[HSE] O5SiSrTi (P2_1/c, #14): net magnetic moment = 0.0 μB/atom
[r2SCANh] Be6Cd27Ga2S35 (P1, #1): net magnetic moment = 0.0 μB/atom
[r²SCAN] Ca6Si3O11(OH)2 (P-1): net magnetic moment = 0.0 μB/atom
[r2SCAN+rVV10] AsCdSeY (P-3, #147): net magnetic moment = 0.0 μB/atom
[HSE] B8Ga23N32Sb (P1, #1): net magnetic moment = 0.0 μB/atom
[r²SCAN] Cs2O6P2Sr (R-3m, #166): net magnetic moment = 0.0 μB/atom
[r²SCAN] Rh3Ru2 (R-3m, #166): net magnetic moment = 0.0 μB/atom
[r²SCAN] Ga3Li2Ni2 (Cmmm, #65): net magnetic moment = 0.0 μB/atom